DFT results

| crystal | space group | case | method | remark | result |
|---|---|---|---|---|---|
| B2 O1 Sc2 | #38 | - | r²SCAN | - | bulk modulus 140 GPa |
| MoO3(100) [Pnma]/ZnGa2O4(100) [Fd-3m] | - | - | r²SCAN+rVV10 | - | W_sep 0.813 J m-2; minimum atom–atom distance between film and substrate 1.90 Å |
| Br1 La2 N1 | #166 | - | r²SCAN+rVV10 | - | bulk modulus 75 GPa |
| I4/mmm Cs2HgO2(110) on C2/m AlNbO4(20-1) | - | - | r²SCAN+rVV10 | - | W_sep 0.884 J m-2; minimum atom–atom distance between film and substrate 2.01 Å; interface dipole potential -1.44 eV |
| NbIr(100) [P4/mmm]/ScPt3(110) [Pm-3m], fit 3 | - | - | r²SCAN+rVV10 | - | W_sep 6.31 J m-2; minimum atom–atom distance between film and substrate 2.75 Å; Φ(NbIr) − Φ(ScPt3) -1.04 eV |
| Ar(110) [Fm-3m] grown on Bi2Se3O10(100) [C2/c], fit 3 | - | - | r²SCAN+rVV10 with HSE06 band edges | - | valence band step from Bi2Se3O10 to Ar -2.06 eV; conduction band step from Bi2Se3O10 to Ar 3.66 eV |
| Er1 Ir2 La1 | #123 | (210)-oriented surface | PBEsol | - | electron work function 3.10 eV |
| Ir(100) [Fm-3m]/TiN(100) [Fm-3m] | - | - | r²SCAN+rVV10 | - | W_sep 3.24 J m-2; minimum atom–atom distance between film and substrate 2.05 Å; Φ(Ir) − Φ(TiN) 2.95 eV |
| PbSe(100) [Fm-3m]/FeSi(100) [P2_13] | - | - | r²SCAN+rVV10 | - | W_sep 1.61 J m-2; minimum atom–atom distance between film and substrate 2.38 Å; interface dipole potential -0.296 eV |
| junction between In0.75Al0.25As and In0.1875Al0.0625Ga0.75Sb on a (110) In0.75Al0.25As substrate | - | - | HSE06+SOC | - | conduction band step from In0.75Al0.25As to In0.1875Al0.0625Ga0.75Sb 0.526 eV; valence band step from In0.1875Al0.0625Ga0.75Sb to In0.75Al0.25As -0.911 eV; calculated bandgap of In0.75Al0.25As 0.848 eV; calculated bandgap of In0.1875Al0.0625Ga0.75Sb 0.462 eV |
| Ibam SiSe2(110) on R3m InGaZnO4(11-20) | - | - | r²SCAN+rVV10 | - | W_sep 0.328 J m-2; minimum atom–atom distance between film and substrate 2.83 Å; interface dipole potential -0.500 eV |
| MoTe2 monolayer on a MoSi2(110) electrode | - | - | r²SCAN+rVV10 with HSE06 band edges | this method failed a lab check: a barrier's change between two contacts, against spectra | φ_Bn 0.569 eV; φ_Bp 0.807 eV |
| C49-TiSi2 on GaAs(110) | - | - | r²SCAN | - | γ_int 1.21 J m-2 |
| SrBi2O4(100) [C2/m]/LiI(110) [Fm-3m] | - | - | r²SCAN+rVV10 | - | W_sep 0.428 J m-2; minimum atom–atom distance between film and substrate 1.96 Å; interface dipole potential -1.82 eV |
| Ca2Si(100) [Pnma]/SrCaSi(100) [Pnma] | - | - | r²SCAN+rVV10 | - | W_sep 1.64 J m-2; minimum atom–atom distance between film and substrate 3.04 Å; interface dipole potential 0.389 eV |
| junction between Si0.25Ge0.75 and Si0.78125Ge0.21875 on a (001) Si0.75Ge0.25 substrate | - | - | HSE06+SOC | - | conduction band step from Si0.25Ge0.75 to Si0.78125Ge0.21875 -0.249 eV; valence band step from Si0.78125Ge0.21875 to Si0.25Ge0.75 0.545 eV; calculated bandgap of Si0.25Ge0.75 0.728 eV; calculated bandgap of Si0.78125Ge0.21875 1.02 eV |